Calculated properties

formula	symmetry	case	theory	result	experiment
La₂GaAlO₆	C2/m	-	LDA	mean electron effective mass 0.68 m_e	-
PbSi₅N₈	R3̄m	+3% (0001) biaxial strain	PBEsol	calculated band gap 0.83 eV	-
HfTa2W2Cr	C2/m	-	r2SCAN	formation energy 0.14 eV/atom	-
BaPbSn₂O₆	P4/mmm	uniaxial strain ε = +1% along [001]	PBE	mean electron effective mass 0.21 m_e	-
Hf2ZrS2Se4	-	sheet, +2.25% uniaxial strain in its plane, at right angles to a shortest lattice vector, other dimensions held	r2SCAN+rVV10	hole mass (harmonic mean over directions) 0.229 m_e	-
VC	Fm-3m	on the lattice of TaC	PBEsol	elastic constant C44 141.2 GPa; largest spin moment on one atom 0.000 μB; Poisson's ratio (Hill average) 0.127; longitudinal speed of sound in a polycrystal 7.337 km/s; transverse speed of sound in a polycrystal 4.796 km/s; elastic Debye temperature 704.2 K	unstrained VC (cubic, Fm-3m): Poisson's ratio 0.22
Ca3Ag3As2P	P3	-	PET-OMat-S+D3(BJ) (machine-learned potential)	bulk modulus 70 GPa	-
HfTaN2	P-6m2	-	PBE	formation energy -1.38 eV/atom	-
Zn₃S₂Te	P3m1	-	SevenNet-0 (machine-learned potential)	volume 23.2 Å³/atom	-
Ge2SSe	-	sheet, -1% biaxial strain in its plane	WC	electron affinity 3.35 eV	-
A15 vanadium-gallium	-	-	PBE	density of states within about 0.2 eV of the Fermi level 1.821 states/eV per atom	-
Au2CuInSn	P3m1	-4.5% biaxial strain in the (11-20) plane, other dimensions held	r2SCAN	mean distance to the nearest neighbour 2.621 Å; shortest distance from In to its first shell of neighbours 2.655 Å; longest distance from In to its first shell of neighbours 3.156 Å	-